DFT results

* baddeleyite-type hafnium dioxide, F(O)–Nᵢ pair, in its lowest form at each charge: DD-r2SCAN (remark: the pair may not be bound; not checked against measurements) (+3/+2) thermodynamic transition level above the valence band edge 2.32 eV, pressure derivative of the (+3/+2) level position above the valence-band maximum -14 meV/GPa, pressure coefficient of the (+3/+2) transition level relative to the conduction band, as depth below the CBM 22 meV/GPa